First-principles data

Fe_Ga with added H near the a-SiO2/a-InGaZnO4 interface, d_int = 2.6 Å (in a-InGaZnO4, from interface #1)
functional: DFT-r2SCAN
remark: one site in one model; includes a wider rearrangement of the stack; not checked against measurements
binding energy with respect to atomic H (positive = exothermic binding), q = +2 → +2: 4.50 eV
binding energy Eb referenced to an isolated H atom, positive for a bound state, for the Fermi level at the valence band maximum of amorphous InGaZnO4: 4.71 eV

amorphous Ga-Zn oxide (Ga:Zn = 5:1), O atom (bonded to 3 Ga; 2.73 Å from the defect) at an O vacancy holding one H (charge +1; as H on metal; the missing O was bonded to 2 Ga and 1 Zn; nearest metals Ga at 1.7 Å, Zn at 2.0 Å, Ga at 2.5 Å, Ga at 2.8 Å and Ga at 3.2 Å)
functional: LAK on r²SCAN geometries
remark: such values missed their lab check; a learned potential made the glass
¹⁷O quadrupole coupling constant (C_Q): 5.46 MHz

wurtzite AlN alloyed with Ca and Zr at 16.7% and 16.7% of the cation sites, respectively, (0001) epitaxial film, biaxial strain of +2%, alloy modelled by one Al32Ca8Zr8N48 SQS, spatially uniform P reversal passing through hexagonal BN-like layers
functional: HSE06 on r²SCAN+rVV10 geometries
remark: not checked against measurements
ferroelectric switching energy barrier: 198.0 meV per formula unit

cubic dysprosium oxide, iron interstitial defect (Fe(i))
functional: DD-RSH-CAM
remark: a lower state may be missing; a charge may not be stable; the carriers may be the host's own; this method missed its lab check
highest stable charge q: 4 e

pre-reaction complex of the gas-phase oxidative addition Rh(Me-amd)(CO) + PH3 → RhH(Me-amd)(PH2)(CO), singlet; Me-amd: N,N'-dimethylacetamidinate
functional: ωB97X-D3(BJ)
r_P–H (bond cleaved in the reaction): 1.41 angstrom
Mayer bond order (MBO) of the P–H bond cleaved during the reaction: 0.94
r_Rh–P (bond formed during the reaction): 2.21 angstrom
Rh–P Mayer BO (bond made in the reaction): 0.91
r_Rh–H (bond formed during the reaction): 3.12 angstrom
Rh–H Mayer BO (bond made in the reaction): 0.00

dissociation of adsorbed Ti(CH3)Cl2 into adsorbed TiCl2 and CH3 on Si/Ti-terminated C54-TiSi2(131) (axis setting a < b < c)
functional: rev-vdW-DF2
breaking Ti-C bond distance at the TS: 2.82 angstrom
absolute value of the transition-state imaginary frequency, frozen slab: 172 1/cm
net QTAIM charge on the adsorbate in the transition state: -0.64 e
zero-point energy correction to the forward activation energy: 0.02 eV

monoclinic hafnium oxide [P21/c], nickel interstitial defect (Ni(i)), overall spin moment 0 μB when the defect charge is 0, 1 μB when it is -1
functional: DFT-r2SCAN
remark: one charge is never the lowest (negative U); one charge would lose its carrier to a band; the host also self-traps holes; such values missed their lab check
0 K emission peak width (FWHM) for capture of a VBM hole by the -1 charge state: 0.52 eV

gallium arsenide (GaAs), gallium-site iridium (Ir(Ga)), overall spin moment 2 μB when the defect charge is 0, 3 μB when it is -1
functional: DFT-HSE06
remark: the spin is unsure; such energies were too low in their lab check
vertical emission energy for radiative capture of an electron by the defect in charge state 0: 0.36 eV
vertical photoionization energy for electron emission from charge state -1: 0.65 eV
vertical emission energy for radiative hole capture at charge state -1: 0.70 eV
vertical valence-band-to-defect transition energy, initial charge 0: 0.99 eV